| Formula | System | Method | Remark | Result |
|---|---|---|---|---|
| amorphous In-Ga-Zn oxide (In:Ga:Zn = 3:1:1) | random atom, defect-free | r2SCAN ΔSCF | not checked against measurements; a learned potential made the glass | core-level O 1s binding-energy shift (relative to its element's mean in the defect-free film, mean over the 5 sites where it's bonded to 2 In and 2 Zn) -0.35 eV; core-level O 1s binding-energy shift (relative to its element's mean in the defect-free film, mean over the 9 sites where it's bonded to 3 In) -0.37 eV; core-level O 1s binding-energy shift (relative to its element's mean in the defect-free film, mean over the 9 sites where it's bonded to 3 In and 1 Ga) 0.30 eV; core-level O 1s binding-energy shift (relative to its element's mean in the defect-free film, mean over the 5 sites where it's bonded to 3 In and 1 Zn) -0.08 eV; core-level O 1s binding-energy shift (relative to its element's mean in the defect-free film, mean over the 6 sites where it's bonded to 4 In) 0.01 eV; core-level Zn 2p binding-energy shift (relative to its element's mean in the defect-free film, mean over 16 sites) 0.11 eV |
| non-crystalline Al₂O₃ layer over a non-crystalline In₃GaZn₂O₈ underlayer | O atom (bonded to 1 Zn at 1.92 Å and 2 In at 2.03 to 2.12 Å; 2.9 Å from the defect's centre; 5.9 Å into the amorphous In3GaZn2O8 from the interface) at an O vacancy with added N (charge +1; 7.0 Å into the amorphous In3GaZn2O8 from the interface) in a stack | HSE06 ΔSCF | atoms' shifts narrowly missed their lab check; one small model of the interface; includes a wider rearrangement of the stack | core-level O 1s binding-energy shift (relative to the same atom without the defect) 0.07 eV |
| amorphous oxide with a metal composition of In:Ga:Zn = 3:2:1 | O atom (neighbours Ga at 1.86 Å (which has 4 O), Ga at 1.98 Å (5 O), In at 2.18 Å (6 O), In at 2.26 Å (5 O); 3.97 Å from the defect) at an O vacancy (charge 0; the missing O was bonded to 2 In and 1 Ga; nearest metals In at 1.7 Å, In at 1.9 Å, Ga at 2.6 Å, Ga at 3.1 Å and Ga at 3.4 Å) | HSE06 ΔSCF on r2SCAN geometries | not checked against measurements; a learned potential made the glass | core-level O 1s binding-energy shift (relative to its element's mean in the defect-free film) 0.06 eV |
| amorphous HfO2 on amorphous InGaZn4O7 | O atom (bonded to 1 H at 0.99 Å, 1 Zn at 2.01 Å and 1 In at 2.10 Å; bonded to the added H; 5.0 Å into the amorphous InGaZn4O7 from the interface) at Hf on Zn's site with added H (charge +3; 3.5 Å into the amorphous InGaZn4O7 from the interface) in a stack | HSE06 ΔSCF | atoms' shifts narrowly missed their lab check; one small model of the interface; includes a wider rearrangement of the stack | core-level O 1s binding-energy shift (relative to the mean line inside the amorphous InGaZn4O7 without the defect) 1.31 eV |
| clean Cu(100) | O atom (bonded to C, and to Cu of the surface; accepting an H bond from O) of intact adsorbed hexafluoroacetylacetone (enol), coverage = 0.99/nm2 | PBEsol ΔSCF on r2SCAN+rVV10 geometries | not checked against measurements | core-level O 1s binding-energy shift (relative to O bonded to C in gaseous Hhfac, after adding the adsorbate-free surface's work function) -3.43 eV |
| a-In-Zn-O (cation ratio In:Zn = 1:2) | O atom (neighbours Zn at 1.99 Å (which has 4 O), Zn at 2.01 Å (4 O), Zn at 2.01 Å (4 O), In at 2.08 Å (4 O); 2.63 Å from the defect) at an O vacancy (charge 0; the missing O was bonded to 2 In and 1 Zn; nearest metals In at 1.6 Å, Zn at 1.6 Å, In at 2.1 Å, Zn at 2.9 Å and Zn at 3.2 Å) | LAK ΔSCF on r2SCAN geometries | not checked against measurements; a learned potential made the glass | core-level O 1s binding-energy shift (relative to its element's mean in the defect-free film) -0.11 eV |
| amorphous In-Ga-Zn oxide (In:Ga:Zn = 2:1:3) | O atom (neighbours Ga at 1.91 Å (which has 4 O), Zn at 2.10 Å (4 O), Zn at 2.17 Å (4 O), In at 2.26 Å (5 O); 2.95 Å from the defect) at interstitial H (charge -1; as H on metal; nearest metals Zn at 1.7 Å, Zn at 1.8 Å, Zn at 1.9 Å, Ga at 3.5 Å and In at 3.5 Å) | LAK ΔSCF on r2SCAN geometries | not checked against measurements; a learned potential made the glass; usually not the lowest form at this charge; includes a lasting rearrangement of the glass; without the cell's charged background, about 0.2 eV higher per unit of positive charge | core-level O 1s binding-energy shift (relative to its element's mean in the defect-free film) 0.46 eV |
| orthorhombic-phase (100) HfO₂ on top of a-Al₂O₃ | O atom (bonded to 3 Al at 1.79 to 1.96 Å; 4.6 Å into the amorphous Al2O3 from the interface) in a stack | PBEsol ΔSCF on HSE06 geometries | atoms' shifts narrowly missed their lab check; one small model of the interface | core-level O 1s binding-energy shift (relative to the mean line inside the amorphous Al2O3) -0.15 eV; initial-state part of the O 1s shift (relative to the mean line inside the amorphous Al2O3) 0.03 eV; final-state (screening) part of the O 1s shift (relative to the mean line inside the amorphous Al2O3) -0.18 eV |